DFT results

hafnium(IV) sulfide (space group R-3m), freestanding sheet, 2 monolayers by HSE06+D3 => E_vac − E_VBM 6.98 eV
Sr3V2O8 (space group C2), (100) surface, 8.7 Å film by BLYP => E_vac − E_VBM 5.25 eV
RaGa2Br6, neutral Ra vacancy in a sheet, 36 atoms per supercell by MS1 => E_vac − E_VBM 6.31 eV
CaPSe3 (space group P21/c), (100) surface plane, 11.3 Å slab by HSE06 => E_vac − E_VBM 6.05 eV
BNbO4 (space group F-43m), (110) surface plane, 13.4 Å slab by PBEsol => E_vac − E_VBM 6.47 eV
CaCuSb (space group P63/mmc), (11-20) surface plane, 8.8 Å slab by HLE17 => E_vac − E_VBM 4.72 eV
AgGaP2Se6 (space group P-31c), sheet, 1 layer by HSE06+D3 => E_vac − E_VBM 6.07 eV
YAsS4 (space group P-1), freestanding sheet, 1 monolayer by LDA => E_vac − E_VBM 6.84 eV